Simulation summary

At the LDA level, Fe5Ge (space group P-3m1) (on the lattice of Fe5Sn) shows a density of states within about 0.2 eV of the Fermi level of 0.906 states/eV per atom, a spin polarisation near the Fermi level of -22.36 % and a largest spin moment on one atom of 2.472 μB.
According to HISS, TaRuCoGa (space group #216) (under biaxial strain of -1% in the (111) plane) has a density of states within about 0.2 eV of the Fermi level of 0.229 states/eV per atom, a spin polarisation near the Fermi level of 99.99 % and a largest spin moment on one atom of 1.557 μB.